Computed values

crystal, space group, method, ε1 at 633 nm, ε″(633 nm)
La₃Co₂In₃, "C2/m, monoclinic", r²SCAN, 2.3, 22
Sr₃Mg₄Ga₄, "Immm, orthorhombic", r²SCAN, -5.3, 11
AgTaS₂, "P6₃/mmc, hexagonal", r²SCAN, 9.9, 12
CoPtO2, R-3m, r²SCAN+U, 5.3, 4.6
YZr₂Cu₆, "P6/mmm, hexagonal", r²SCAN, -16, 16
ZrIr₄Sn₆, "I-42m, tetragonal", r²SCAN, 9.2, 12
Sc3Pd4Ge4, Immm, r²SCAN, 6.3, 21
MgVPt₂, "P4/mmm, tetragonal", r²SCAN, -3.8, 25
Mg₈Rh₂Cu, "C2/m, monoclinic", r²SCAN, -6.3, 18
Ba4AuZn3, Pmm2, r²SCAN, -8.3, 13
Sr₂Rh₂Ga₃, "C2/m, monoclinic", r²SCAN, -0.58, 11
LaCuSi₂, "Cmcm, orthorhombic", r²SCAN, -0.04, 20
La₂Ru₂Cu, "C2/c, monoclinic", r²SCAN, 4.5, 27
Pu3SnC, Pm-3m, r²SCAN, 11, 19
Sr₄Bi₂N, "Cmmm, orthorhombic", r²SCAN+rVV10, 6.4, 2.9
Fe₅Pd, "Cmmm, orthorhombic", r²SCAN, -5.1, 16
PtAu₆In, "Amm2, orthorhombic", r²SCAN, -13, 13
Rh₇SnBi₂Te₂, "C2/m, monoclinic", r²SCAN, -7.0, 28
Ca₃Mg₂Sn₄, "C2/m, monoclinic", r²SCAN, 15, 23
Y₃Mg₄Rh₄, "Immm, orthorhombic", r²SCAN, -9.4, 23
Sc2CuN, Cmcm, r²SCAN, 3.9, 12
V₃Co₄Ga, "P4/mmm, tetragonal", r²SCAN, 19, 36
Rh₂IrZn₈, "Immm, orthorhombic", r²SCAN, -2.8, 17
MgTiPt4Zn2, P4/mmm, r²SCAN, 1.3, 18
ZrCu2Zn10, Fmmm, r²SCAN, -3.4, 17
LaNiZnGa₂, "Imm2, orthorhombic", r²SCAN, -3.8, 16
Ba₃Ag₄In₄, "Immm, orthorhombic", r²SCAN, -10, 8.2
La₂RhPd₃Si₄, "P-4m2, tetragonal", r²SCAN, -2.4, 15
LaRh₃SiB, "Cmcm, orthorhombic", r²SCAN, 2.6, 20
Mg₃RuAg₂In₃, "P-62m, hexagonal", r²SCAN, -2.4, 20
BaLa₂NbN₄, "Cmcm, orthorhombic", r²SCAN, 4.3, 0.80
Sr₂CaPd₆Pt₃, "R-3m, rhombohedral", r²SCAN, -6.0, 20